Calculated properties

clean AlN(10$\bar{1}$0) slab, surface Al atom (bonded to 3 N, and to C of the adsorbate; 0.2 Å above the adsorbate-free surface's top heavy atom) beside reacted SiMe3(NHSiMe3) (split into C5H16NSi2 (on Al and N) and CH3 (on Al)), surface concentration Γ = 0.59 nm⁻²; r2SCAN on r2SCAN+rVV10 geometries (remark: other products may be lower); ground-state q$_{Bader}$(Al) 2.37 e; final-state Bader charge of Al, including the core-hole charge 2.56 e